Compound, Theory, Remark, ΔE_sub of Re relative to the most stable Re state there [eV]
Re diffusion in fcc Ir (bulk), DFT-PBEsol, the same calculation in r2SCAN missed its lab check, 0.00